DFT results

Os3Si in Fm-3m by rVV10 -> calculated band gap 0.0 eV